ZrSc (Pbcm) (2 + 2 superlattice) was studied in r2SCAN, where its mean distance from Sc to its 12 nearest neighbours equals 3.262 Å.
Within HISS, ZnHfO₃ (R3c) (uniaxial strain ε = -0.75% along [11̄00]) is found to have a calculated band gap of 6.39 eV.
Within PET-OMat-S (machine-learned potential), YAsV2O8 (I-4m2) (remark: without LO-TO splitting) is found to have a top optical phonon of 881 cm-1.
zinc-blende CdSe (F-43m) was studied in PET-OMAD-S (machine-learned potential), where its bulk modulus equals 51 GPa. Experiment gives CdSe (P63mc) a bulk modulus of 54 GPa (polycrystal, 298 K).